Task: estimate the HSE result for Sr₃CrN₄ [#61].
Answer: computed least direct gap 2.56 eV and computed band gap with spin-orbit coupling 2.56 eV

Q: What does HSE give for InSbI₄ [#12]?
A: The computed least direct gap is 1.51 eV, the computed band gap with spin-orbit coupling is 1.02 eV and the computed least direct gap with spin-orbit coupling is 1.33 eV.

Task: estimate the HSE result for NH₄InCl₄ [#88].
Answer: computed least direct gap 5.11 eV and computed band gap with spin-orbit coupling 5.08 eV

Q: What does HSE give for Fe₂(HPO₃)F₂ [#62]?
A: The computed least direct gap is 4.07 eV.

Q: What does HSE give for NaAg₂EuF₈ [#97]?
A: The computed least direct gap is 3.47 eV.

Q: What does HSE give for Ca₂EuAsCl₃ [#123]?
A: The computed least direct gap is 1.34 eV.

Task: estimate the HSE result for NiOF₃ [#2].
Answer: computed least direct gap 2.33 eV

Q: What does HSE give for NaLi₂InCl₆ [#146]?
A: The computed least direct gap is 5.15 eV and the computed band gap with spin-orbit coupling is 5.10 eV.

Task: estimate the HSE result for Sr2CrRuO6 [C2/m].
Answer: computed least direct gap 2.10 eV

Task: estimate the HSE result for K₂ScIO₆ [#166].
Answer: computed least direct gap 3.90 eV, computed band gap with spin-orbit coupling 3.91 eV and computed least direct gap with spin-orbit coupling 3.91 eV

Task: estimate the HSE result for RbV2Br8 [P-1].
Answer: computed least direct gap 0.40 eV

Task: estimate the HSE result for MnAl₂H₅ [#107].
Answer: computed least direct gap 2.36 eV and computed band gap with spin-orbit coupling 1.17 eV

Task: estimate the HSE result for Ra₂Cu(PO₄)₂ [#12].
Answer: computed least direct gap 4.18 eV and computed band gap with spin-orbit coupling 4.14 eV

Q: What does HSE give for ZnCrIrO6 [P42nm]?
A: The computed least direct gap is 0.57 eV.

Q: What does r²SCAN+rVV10 give for AgGaGe2Se6 [Cc]?
A: The computed least direct gap is 1.54 eV.
Experiment gives AgGaGe2Se6 (Fdd2) an optical gap of 2.16 eV (single crystal, 300 K, at fixed absorption level 300 cm-1, optical transmission).

Task: estimate the r²SCAN+rVV10 result for RbInSiTe₄ [#11].
Answer: computed least direct gap 0.59 eV and computed band gap with spin-orbit coupling 0.54 eV